substitutional Al on Si sites at the (114)[1-10] symmetric tilt grain boundary of C11b-MoSi2 (A = 0.81 nm² per solute) was studied in RPBE (remark: not checked against measurements), where its energy change on moving the solute from a substitutional site in bulk MoSi2 to the most stable segregation site equals -0.08 eV.

Within r2SCAN, Sb in place of Si at the coincidence heterointerface of tetragonal MoSi2(110) and O-terminated trigonal α-quartz SiO2(0001) (solute at the most compressed of the Si sites, 1.59 nm² of interface per solute, matching 9:7 surface unit cells, rotated 19°, SiO2 at 4.4% and 4% strain) (remark: not checked against measurements; an idealized interface, with no sites tried inside the SiO2; the partner has distorted) is found to have an energy change on moving the solute from a substitutional site in bulk MoSi2 to the segregation site of 0.07 eV.